DFT results

r2SCAN+rVV10 run on (2×1) Si(100) with H on every dimer atom, one each, etch step H(g) → H (on its neighbour Si), with the surface's Si-Si parted (the first reaction of H• near the Ge-Si back bond of (*Si)2(*SiH)GeH; Ge in place of the reacting Si atom), A = 1.18 nm² per surface cell finished: product-state length of the new Si-H bond = 1.51 Å